Calculated properties

[r2SCAN+D4] Be4Se3O (space group P-43m): direction-averaged optical dielectric constant = 5.507, static refractive index n(0) averaged over directions = 2.347, signed birefringence (nε − nω) = 0.000
[HSE06 hybrid DFT] Mo2NbTiO6 (space group R3): net magnetization = 0.30 Bohr magnetons per atom
[r2SCAN meta-GGA] Ba2Cu (space group P-3m1): lowest zone-center optical phonon frequency (negative if imaginary) = 50.44 cm-1, e-ph resistivity at room temperature (I ∥ ab) = 50.19 μΩ-cm, phonon-limited resistivity along the c axis at room temperature = 45.73 μΩ-cm, electron-phonon mass enhancement parameter λ = 0.395, electronic mean free path at room temperature = 5.456 nm
[DFT (PBEsol)] K2TeBr4I2 (space group I4/m), +1.5% biaxial strain in the (001) plane: mean atomic volume = 36.2 Å³/atom
[PET-OMAD-S (machine-learned potential)] V2Nb2CN3 (space group P4mm): B0 = 293 GPa
[optPBE-vdW] MgLaSn2 (space group P4/mmm): elastic stiffness coefficient c33 = 94.56 GPa, elastic stiffness coefficient c44 = 30.89 GPa, Poisson's ratio (Voigt–Reuss–Hill average) = 0.268, longitudinal wave velocity of the polycrystalline aggregate = 3.783 km s⁻¹, transverse elastic wave velocity in the polycrystal = 2.131 km s⁻¹, Debye temperature ΘD from the average sound velocity = 233.7 K
[BEEF-vdW] strontium carbonate (space group R3m), -1% [1-100] uniaxial strain: lowest zone-center optical phonon frequency (negative if imaginary) = 65.18 cm-1
[r2SCAN meta-GGA] VKCl6 (space group F-43m) (remark: doubtful): electron band mass = 1.90 m₀
[r2SCAN meta-GGA] Al2IrCu3Ta2 (space group P4mm), constrained to the Ta2Ru3IrAl2 lattice: density of states within about 0.2 eV of the Fermi energy = 0.576 states/eV per atom
[DFT-LDA] AgYSe2 (space group C2/m): E_f = -1.21 eV per atom
[PET-OMAD-S (machine-learned potential)] ordered Cd0.75Zn0.25S0.75Te0.25 (space group R3m): Hill shear modulus = 18.53 GPa, Hill-averaged Young's modulus = 50.14 GPa, elastic stiffness coefficient c11 = 84.14 GPa, elastic stiffness coefficient c12 = 42.01 GPa, elastic stiffness coefficient c13 = 41.26 GPa, elastic stiffness coefficient c33 = 94.54 GPa
[DFT (PBEsol)] NiSrSi (space group P4/nmm): mean atomic volume = 22.4 Å³/atom